{"formula": "tetragonal MgCu2F12", "sg": "P-4m2", "xc": "rev-vdW-DF2", "computed smallest direct gap [eV]": 0.187}